1. Si: the Si(001) surface with 2 N, 1 O and 1 H added, and 1 Si removed, structure 98a5ab: r²SCAN energy from the start -0.09 eV
2. HfO2: the (−111) surface of monoclinic HfO2 with 2 F and 2 H added, and 1 O removed, structure ead333: PBEsol energy from the start -2.60 eV
3. GaN: GaN with 1 Si added and 2 Ga removed, in charge state −2, structure ce1e17: r²SCAN energy from the start -0.55 eV
4. Al2O3: α-Al2O3 with 1 C and 1 H added, and 1 Al and 2 O removed, in charge state +2, structure 37dd94: PBEsol energy from the start 0.79 eV
5. InAs: the InAs(110) surface with 1 O and 1 Si added, structure f90bd7: PBEsol energy from the start -0.42 eV
6. SiO2: α-quartz with 1 Al, 1 C and 3 H added, and 2 Si removed, in charge state −1, structure dd10b0: PBEsol energy from the start -0.31 eV
7. AlN: AlN with 2 B and 1 Si added, and 2 Al removed, in charge state +2, structure a2893c: PBEsol energy from the start -2.54 eV